DFT results

At the GGA-PBE level, orthorhombic Nb₂CN [No. 44] shows a N(E) within ~0.2 eV of EF of 0.519 states/eV per atom and an average vF of 3.389 10⁵ m/s.